compound  symmetry  theory  result
TlSbO2  C2/c, #15  r2SCAN+rVV10 shifted to the HSE06 gap  nb(589 nm) 2.32; refractive index at 589 nm for light polarized at 12° to a 2.47; refractive index at 26° from [001] at a wavelength of 589 nm 2.52
K3Ag3Bi2  R-3m, #166  r2SCAN shifted to the HSE06 gap+SOC  index of refraction at 589 nm for light polarized perpendicular to the c-axis 4.48; refractive index nc at 589 nm 5.23
LaYCr2O8  I-4m2, #119  r2SCAN+U shifted to the HSE06 gap  index of refraction at 589 nm for light polarized perpendicular to the c-axis 2.35; refractive index nc at 589 nm 2.42
LiAg2IBr6  P1, #1  r2SCAN+rVV10 shifted to the HSE06 gap  refractive index at 33° from [001] at a wavelength of 589 nm 2.90; refractive index at 60° from [001] at a wavelength of 589 nm 2.02; refractive index n at 30° from [010] (λ = 589 nm) 3.82
Mg2InUS6  R3  r2SCAN shifted to the HSE06 gap  index of refraction at 589 nm for light polarized perpendicular to the c-axis 2.66; refractive index nc at 589 nm 2.69
K2SrTa2O7  I4/mmm  r2SCAN shifted to the HSE06 gap  index of refraction at 589 nm for light polarized perpendicular to the c-axis 1.96; refractive index nc at 589 nm 2.01
C5H4CoNO3P  P21/c, #14  r2SCAN+rVV10 shifted to the HSE06 gap  refractive index at 589 nm for light polarized at 50° to a 1.61; refractive index at 22° from [001] at a wavelength of 589 nm 1.84; nb(589 nm) 1.86
FeGa2S4  I-42m  r2SCAN shifted to the HSE06 gap  index of refraction at 589 nm for light polarized perpendicular to the c-axis 2.34; refractive index nc at 589 nm 2.40
PdSO3  P21/m, #11  r2SCAN+rVV10 shifted to the HSE06 gap  refractive index at 589 nm for light polarized at 41° to a 1.86; nb(589 nm) 2.24; refractive index at 12° from [001] at a wavelength of 589 nm 2.77
Li8CoO5F  P1, #1  r2SCAN+U shifted to the HSE06 gap  refractive index at 12° from [001] at a wavelength of 589 nm 1.69; RI at 589 nm (along a) 1.73; refractive index n at 30° from [010] (λ = 589 nm) 1.74
RbLiUSe3  Cmcm  r2SCAN+rVV10 shifted to the HSE06 gap  RI at 589 nm (along a) 2.44; nb(589 nm) 2.17; refractive index nc at 589 nm 2.46
AgRhMo2O8  P-3m1, #164  r2SCAN shifted to the HSE06 gap  index of refraction at 589 nm for light polarized perpendicular to the c-axis 2.36; refractive index nc at 589 nm 2.22